Calculated properties

Task: estimate the GFN1-xTB (tight binding) result for SnPb3Se2Te2 (space group P4/mmm) (-0.75% uniaxial strain along [110]).
Answer: energy relative to the unstrained structure 1.562 meV/atom and uniaxial stress (tension positive) -2.420 GPa

Q: What does PET-OMat-S (machine-learned potential) give for RuOsZr8 (space group P-1) (-0.8% uniaxial strain along [001])?
A: The energy relative to the unstrained structure is 0.602 meV/atom and the uniaxial stress (tension positive) is -1.182 GPa.